Simulation summary

Task: estimate the HISS result for a regular Si-Si bond with added H and F near the interface of SiO2 on Si0.75Ge0.25(001) strained to Si (depth in Si0.75Ge0.25 = 1.6 Å, relative to interface 1) (remark: one site in one model; its depth differs with its charge; not checked against measurements).
Answer: E_b relative to isolated H and F atoms (positive if bound), charge state q = 0 before and after binding 6.94 eV, binding energy (positive if bound) relative to a free H atom and a free F atom (Fermi level at the VBM of Si0.75Ge0.25) 6.94 eV, binding energy (positive if bound) relative to a free H atom and a free F atom (Fermi level at mid-gap of Si0.75Ge0.25) 6.94 eV and binding energy (positive if bound) relative to a free H atom and a free F atom (Fermi level at the CBM of Si0.75Ge0.25) 6.94 eV

Task: estimate the HISS result for an O vacancy with added H and F near the interface of orthorhombic Hf0.5Zr0.5O2(100) on amorphous SiO2 (orthorhombic Hf0.5Zr0.5O2 side, distance to interface 1 = 0.7 Å) (remark: one site in one model; not checked against measurements).
Answer: E_b relative to isolated H and F atoms (positive if bound), charge state q = +1 before and after binding 7.42 eV and binding energy (positive if bound) relative to a free H atom and a free F atom (Fermi level at the CBM of orthorhombic Hf0.5Zr0.5O2) 10.09 eV

Task: estimate the hybrid DFT (HSE06) result for an O vacancy with added H and F near the interface of HfO2/SiO2 on Si(001) (interface 1 (upper Si(001) against SiO2) + 0.1 Å into a-SiO2) (remark: one site in one model; not checked against measurements).
Answer: E_b relative to isolated H and F atoms (positive if bound), charge state q = 0 before and after binding 7.05 eV, binding energy (positive if bound) relative to a free H atom and a free F atom (Fermi level at the VBM of Si) 7.05 eV, binding energy (positive if bound) relative to a free H atom and a free F atom (Fermi level at mid-gap of Si) 7.05 eV and binding energy (positive if bound) relative to a free H atom and a free F atom (Fermi level at the CBM of Si) 7.05 eV